r2SCAN+rVV10 gives the reaction Hf(NEtMe)4 → C12H31HfN4* + H* (by C-H scission; Hf(NEtMe)4 = tetrakis(ethylmethylamido)hafnium) at a full inhibitor layer of trimethoxy(propyl)silane (bound by Si(nPr)(OMe)3 → SiC6H15O3* + ½ H2; 1.9 per nm²), less one molecule per cell, on bare Ru(0001) (1.57 nm² cell) a reacting C-H distance at the transition state of 1.58 Å, a reacting H-Ru distance at the transition state of 1.62 Å and a reacting C-Ru distance at the transition state of 2.30 Å.